Computed values

r2SCAN+U+rVV10 predicts that NiV2F12 in No. 2 has a bulk over shear modulus of 1.36, a longitudinal sound speed of 3.86 km/s, a transverse sound speed of 2.35 km/s, a mean sound speed of 2.60 km/s, a Debye temperature of 339 K and a minimum lattice thermal conductivity of 0.92 W/(m K).
DFT-r2SCAN predicts that Fe3Co4Si in I4/mmm (remark: metallic, and in good metals electrons carry most of the heat) has a bulk over shear modulus of 1.72, a longitudinal sound speed of 6.82 km/s, a transverse sound speed of 3.90 km/s, a mean sound speed of 4.34 km/s, a Debye temperature of 577 K and a minimum lattice thermal conductivity of 1.6 W/(m K).
r2SCAN+U gives Ca2CrF8 in No. 2 a bulk over shear modulus of 2.68, a longitudinal sound speed of 5.79 km/s, a transverse sound speed of 2.89 km/s, a mean sound speed of 3.24 km/s, a Debye temperature of 411 K and a minimum lattice thermal conductivity of 1.2 W/(m K).
DFT-r2SCAN gives AgMgIrF6 in P-31c a bulk over shear modulus of 3.48, a longitudinal sound speed of 3.66 km/s, a transverse sound speed of 1.67 km/s, a mean sound speed of 1.88 km/s, a Debye temperature of 232 K and a minimum lattice thermal conductivity of 0.67 W/(m K).